Simulation summary

initially clean bixbyite In₂O₃(111) with 6.8 adsorbed H atoms per nm², surface unit cell of 1.78 nm² by r2SCAN+rVV10 (remark: a rebuilt layer, which a real surface needn't reach; electrons probably enter the slab's conduction band, so it's sensitive to the cell and method; from a provisional projection) → ⟨ICOHP⟩ of intact O–In back bonds, before modification, surface O sites taking up 1 added H -4.18 eV, ICOHP_avg,after of retained O–In back bonds for surface O coordinated by 1 added H -2.86 eV